Calculated properties

With HSE06 hybrid DFT, we obtain for Tl2Pt3Sr [#191] an E_f of -0.49 eV per atom.
Calculations on AlIn3NP3 [#8] ([001]–[010] shear strain: +1.8%) with DFT (PBEsol) yield a frequency of the lowest Γ-point optical mode (negative values denote imaginary frequencies) of 53.30 cm-1.
Calculations on InLiSSe [#24] (-1.5% uniaxial strain parallel to [100]) with r2SCAN meta-GGA yield a calculated Eg of 2.39 eV.
With DFT (PBEsol), we obtain for MgBa2Se2I2 [#139] (keeping the Ba2MgS2I2 lattice) (remark: without LO-TO splitting) an ω_max(Γ) of 379 cm-1.
With optB88-vdW, we obtain for AlAuS2 [#49] an E_f of -0.88 eV per atom.
Calculations on La4N3 [#221] (keeping the Y4N3 lattice) with LAK yield a density of states within about 0.2 eV of the Fermi energy of 0.302 states/eV per atom.
With r2SCAN meta-GGA, we obtain for Sc6AlGaSi4 [C2/m] (-0.8% biaxial strain in the (001) plane) a V/N of 18.4 Å³/atom.
With DFT (PBEsol), we obtain for Ba3S2Te [#164] an elastic modulus C13 of 30.49 GPa, an elastic modulus C33 of 61.27 GPa, an elastic modulus C44 of 31.85 GPa, a Poisson's ratio (Voigt–Reuss–Hill average) of 0.265, a longitudinal wave velocity of the polycrystalline aggregate of 3.849 km s⁻¹ and a S-wave velocity of the polycrystalline material of 2.178 km s⁻¹.
Calculations on Be2SrAs2 [P-3m1] with PET-MAD-S 1.6 (machine-learned potential) yield a V/N of 19.1 Å³/atom.
Calculations on Al2Ag2Se3S [#5] with MS2 (remark: doubtful: this method may have relaxed the cell to another structure than the given one) yield a V/N of 23.2 Å³/atom.
Calculations on CsK2OBr [#123] with r2SCAN meta-GGA yield a V/N of 32.1 Å³/atom.
Calculations on AlCuGe2O6 [#146] (at a pressure of 8 GPa) with DFT (PBEsol) yield a calculated Eg of 0.16 eV.
With r2SCAN meta-GGA, we obtain for Ga2Ti2La [#139] (keeping the LaSc2Ga2 lattice) a magnetic moment per atom of 0.50 μB/atom.
Calculations on Ta2NbPt3Al6 [Cmmm] with DFT (PBEsol) yield an E_f of -0.61 eV per atom.
With DFT (PBEsol), we obtain for ZnMg2O3 [#15] an E_f of -2.31 eV per atom.
Calculations on MgCsSbCl6 [#149] with PET-OMat-S (machine-learned potential) yield a bulk modulus of 14 GPa.
Calculations on MnCuAs [#129] (under biaxial strain of -2% in the (001) plane) with PBEsol+DMFT (remark: not the ground state) yield a max. long-lived d moment (PM state) of 2.685 μ_B and a max. instantaneous d moment of 3.044 μ_B.
Calculations on PdPtMgSi [#47] with mBEEF yield a V/N of 14.1 Å³/atom.
Calculations on ZnNiPtAg [#119] with DFT (PBEsol) (remark: without LO-TO splitting) yield an ω_max(Γ) of 222 cm-1.
With r2SCAN meta-GGA, we obtain for GaBa2SbO6 [#225] a frequency of the lowest Γ-point optical mode (negative values denote imaginary frequencies) of 134.6 cm-1, a directionally averaged lattice thermal conductivity κL at room temperature of 6.995 W m⁻¹ K⁻¹ and an average κL at room temperature (isotopically pure) of 7.035 W m⁻¹ K⁻¹.
With r2SCAN meta-GGA, we obtain for Zn5Ag [#189] a V/N of 14.5 Å³/atom.
With optPBE-vdW, we obtain for Cd2SrTeO6 [#148] an isotropic shear modulus μ (Hill approximation) of 53.87 GPa, a Young's modulus (Voigt–Reuss–Hill average) of 138.5 GPa, an elastic modulus C11 of 198.6 GPa, an elastic modulus C12 of 83.31 GPa and an elastic modulus C13 of 62.93 GPa.
Calculations on GaAu5Sb [#123] with DFT (PBEsol) yield a V/N of 18.7 Å³/atom.
With PET-OMAD-S (machine-learned potential), we obtain for Al2InN3 [#156] a directionally averaged lattice thermal conductivity κL at room temperature of 74.60 W m⁻¹ K⁻¹, a κL perpendicular to c at room temperature of 93.01 W m⁻¹ K⁻¹, a lattice thermal conductivity κL along c at room temperature of 37.76 W m⁻¹ K⁻¹ and an average κL at room temperature (isotopically pure) of 75.02 W m⁻¹ K⁻¹.